Calculated properties

Within r2SCAN, a Ga atom (bonded to 5 O; 3.81 Å from the defect) at interstitial H (charge +1; as a hydroxyl; nearest metals Zn at 2.5 Å, Zn at 2.5 Å, In at 2.6 Å, In at 2.8 Å and In at 3.1 Å) in amorphous InGaZnO4 (remark: such values missed their lab check; a learned potential made the glass; includes a lasting rearrangement of the glass) is found to have a quadrupole coupling C_Q of ⁷¹Ga of -13.1 MHz and a field-gradient asymmetry η of 0.34.